First-principles data

| crystal | case | functional | remark | unrelaxed binding energy of H (cost of removal as a neutral atom, all atoms fixed) [eV] |
|---|---|---|---|---|
| Si(111) surface capped with one H per outermost atom and then modified by adding HF at an areal density of 2.6 nm⁻² | recoil ejection of H from the surface, kick along the outward normal to the H atom, which has 1 H-Si bond to the surface and lies 1.44 Å below the highest atom, 1.15 nm² cell at 0 K | r2SCAN+rVV10 on r2SCAN geometries | the same calculation in r2SCAN missed its lab check on differences between elements' cohesive energies | 3.65 |